Calculated properties

Formula & Symmetry & Theory & Remark & Result & measured \\
\hline
MgFe2As & Cmcm & DFT-r2SCAN & the magnetic order is undecided & largest site-resolved magnetic moment 2.75 μB; magnetisation μ0M 0.97 T; Fermi-level spin polarization magnitude 9 %; min(E_non-FM) − EFM 0.7 meV per magnetic atom & - \\
BaMnO2 & P21/c & r2SCAN+U & - & largest site-resolved magnetic moment 3.92 μB; magnetisation μ0M 0.00 T; min(E_non-FM) − EFM -69 meV per magnetic atom & - \\
Co4NiPt & P-6, No. 174 & DFT-PBE & - & largest site-resolved magnetic moment 1.81 μB; magnetisation μ0M 1.31 T; Fermi-level spin polarization magnitude 64 %; min(E_non-FM) − EFM 141 meV per magnetic atom & - \\
GdB9 & Pm-3m, No. 221 & DFT-r2SCAN & - & largest site-resolved magnetic moment 6.71 μB; magnetisation μ0M 0.00 T; Fermi-level spin polarization magnitude 0.0 %; min(E_non-FM) − EFM -56 meV per magnetic atom & - \\
FeNb2O6 (iron(II) niobate) & P1, No. 1 & r2SCAN+U & - & largest site-resolved magnetic moment 3.45 μB; magnetisation μ0M 0.00 T; min(E_non-FM) − EFM -1 meV per magnetic atom & FeNb2O6 (Pbcn): ordered moment 3.87 μB (for Fe, 4.2 K) \\
FePd3H & Pm-3m & DFT-r2SCAN & - & largest site-resolved magnetic moment 3.67 μB; magnetisation μ0M 0.00 T; Fermi-level spin polarization magnitude 0.0 %; min(E_non-FM) − EFM -92 meV per magnetic atom & - \\
TaMo2O6 & P4_2nm, No. 102 & r2SCAN+U & - & largest site-resolved magnetic moment 1.69 μB; magnetisation μ0M 0.00 T; min(E_non-FM) − EFM -7 meV per magnetic atom & - \\
FeV2Se4 & C2/m, No. 12 & DFT-r2SCAN & - & largest site-resolved magnetic moment 3.50 μB; magnetisation μ0M 0.00 T; Fermi-level spin polarization magnitude 0.0 % & - \\
NiMnTeO6 & P312, No. 149 & r2SCAN+U & - & largest site-resolved magnetic moment 2.57 μB; magnetisation μ0M 0.00 T; min(E_non-FM) − EFM -4 meV per magnetic atom & - \\
Mg3Zr & Pm-3m, No. 221 & DFT-r2SCAN & - & largest site-resolved magnetic moment 0.91 μB; magnetisation μ0M 0.00 T; Fermi-level spin polarization magnitude 0.0 %; min(E_non-FM) − EFM -70 meV per magnetic atom & - \\
double perovskite Sr2CrNbO6 & - & DFT-PBE & - & largest site-resolved magnetic moment 2.19 μB; magnetisation μ0M 0.00 T; min(E_non-FM) − EFM -72 meV per magnetic atom & - \\
Co5Fe4Ge3O16 & P-4m2, No. 115 & DFT-r2SCAN & the magnetic order is undecided & largest site-resolved magnetic moment 3.66 μB; magnetisation μ0M 1.08 T; Fermi-level spin polarization magnitude 100 %; min(E_non-FM) − EFM -43 meV per magnetic atom & - \\
CsRbTc2Cl6 & Fm-3m & DFT-r2SCAN & - & largest site-resolved magnetic moment 3.60 μB; magnetisation μ0M 0.00 T; min(E_non-FM) − EFM -303 meV per magnetic atom & - \\
MnPdI & R3m, No. 160 & r2SCAN+rVV10 & - & largest site-resolved magnetic moment 4.03 μB; magnetisation μ0M 0.00 T; Fermi-level spin polarization magnitude 0.0 % & - \\
Ba2RuO3I & P4/nmm, No. 129 & r2SCAN+rVV10 & the magnetic order is undecided & largest site-resolved magnetic moment 0.58 μB; magnetisation μ0M 0.08 T; Fermi-level spin polarization magnitude 100 %; min(E_non-FM) − EFM 0.0 meV per magnetic atom & - \\
Er7Si2Po2 & Imm2, No. 44 & DFT-r2SCAN & 4f moments left out & largest site-resolved magnetic moment 0.14 μB; magnetisation μ0M 0.07 T; Fermi-level spin polarization magnitude 13 % & - \\
Cs3FeCl4F2 & P4/mmm, No. 123 & r2SCAN+U+rVV10 & - & largest site-resolved magnetic moment 4.04 μB; magnetisation μ0M 0.00 T; min(E_non-FM) − EFM -101.1 meV per magnetic atom & - \\
Eu3Ga4Si2 & P-62m, No. 189 & DFT-r2SCAN & - & largest site-resolved magnetic moment 6.81 μB; magnetisation μ0M 0.40 T; Fermi-level spin polarization magnitude 9 %; min(E_non-FM) − EFM -3 meV per magnetic atom & - \\
Cs2MoICl5 & C2, No. 5 & r2SCAN+U+rVV10 & - & largest site-resolved magnetic moment 1.43 μB; magnetisation μ0M 0.00 T; min(E_non-FM) − EFM -1 meV per magnetic atom & - \\
Cu3Ru4O12 & Im-3, No. 204 & DFT-r2SCAN & - & largest site-resolved magnetic moment 1.13 μB; magnetisation μ0M 0.41 T; Fermi-level spin polarization magnitude 97 %; min(E_non-FM) − EFM 28 meV per magnetic atom & - \\
LiTiP2Se6 & C2, No. 5 & r2SCAN+rVV10 & - & largest site-resolved magnetic moment 0.77 μB; magnetisation μ0M 0.00 T; min(E_non-FM) − EFM -4 meV per magnetic atom & - \\
K2NiPdF6 & P4/mmm, No. 123 & r2SCAN+U & - & largest site-resolved magnetic moment 1.71 μB; magnetisation μ0M 0.00 T & - \\
Rb5Fe3Cl12 & Cm, No. 8 & r2SCAN+U+rVV10 & - & largest site-resolved magnetic moment 4.02 μB; magnetisation μ0M 0.00 T; min(E_non-FM) − EFM -86 meV per magnetic atom & - \\
V2O3(OH) & Pm, No. 6 & r2SCAN+U+rVV10 & - & largest site-resolved magnetic moment 1.42 μB; magnetisation μ0M 0.56 T; Fermi-level spin polarization magnitude 100 %; min(E_non-FM) − EFM 32.9 meV per magnetic atom & - \\